First-principles data

Calculations on an O atom (bonded to 2 In, 1 Ga and 1 Zn; 3.96 Å from the defect) at interstitial H (charge -1; as H on metal; nearest metals In at 1.9 Å, In at 1.9 Å, Ga at 2.8 Å, Ga at 2.8 Å and Zn at 3.2 Å) in amorphous InGaZnO4 with LAK on r2SCAN geometries (remark: such values missed their lab check; a learned potential made the glass; usually not the lowest form at this charge; includes a lasting rearrangement of the glass) yield a ¹⁷O C_Q of -3.32 MHz.